First-principles data

When Pb2HfTiO6 (P4mm) is calculated with PBE (remark: doubtful), the electron effective mass m* is 0.98 m_0. When Ag3 Nb1 S4 (P-43m, #215) is calculated with LDA, the electron effective mass m* is 0.59 m_0. When O9 Pb3 Sn1 Ti2 (P4mm, #99) (+0.75% equibiaxial strain in (001)) is calculated with HSE06 (remark: doubtful: it includes the strain energy of another functional's geometry), the E(ε) − E(0) is 1.601 meV per atom. We ran PBEsol on an isolated sheet of Ge1 Sb4 Sn1 Te8 (+4% in-plane biaxial strain) and found that its IP is 4.94 eV. When ordered InTe0.5S0.5 (Fmmm, #69) (+3% biaxial strain parallel to (010), zero out-of-plane strain) is calculated with r2SCAN, the mean distance to the closest neighbouring atom is 2.868 angstrom, the minimum first-shell distance around Te is 2.842 angstrom and the d_max from Te to its first coordination shell is 2.842 angstrom. We ran PBE on InGa4P5 (Imm2) and found that its cell parameter a is 3.953 angstrom, its cell length b is 19.79 angstrom, its c-axis lattice parameter is 5.596 angstrom, its theoretical density is 4.161 g/cm^3 and its mean distance to the closest neighbouring atom is 2.400 angstrom. We ran PBEsol on Lu4 O12 Ti3 (R-3, #148) (at a pressure of 4 GPa) and found that its theoretical energy gap is 2.71 eV. We ran PBEsol on an isolated sheet of Hf1 S4 Sn1 and found that its IP is 6.50 eV. When TaVN2 (P3m1) is calculated with PW91, the electronic density of states near the Fermi level (within about 0.2 eV) is 0.444 states/eV per atom and the ⟨v_F⟩ is 2.521 10⁵ m/s. When Hf1 S1 Se3 Zr1 (P3m1, #156) (+1.5% equibiaxial strain in (0001)) is calculated with PET-OMAD-S+D3(BJ) (machine-learned potential), the volume is 22.4 A^3/atom. When Li2 Nb1 O6 Ta1 (C2, #5) (-2.25% equibiaxial strain in (001)) is calculated with LDA, the E(ε) − E(0) is 10.99 meV per atom and the half-trace of the in-plane stress tensor (compression negative) is -7.202 GPa. We ran PBEsol on Sc2TiNbAg4 (Pmm2) and found that its electronic density of states near the Fermi level (within about 0.2 eV) is 1.072 states/eV per atom, its spin polarization near E_F is 21.25 % and its largest local spin magnetic moment μ_spin is 0.639 Bohr magnetons.